DFT results

## Ag2BeSnS4 (space group I-42m)
ensemble Monte Carlo (on r²SCAN's valleys corrected by HSE06) results
electron drift velocity under an applied field of 20 kV/cm: 0.862 10⁷ cm/s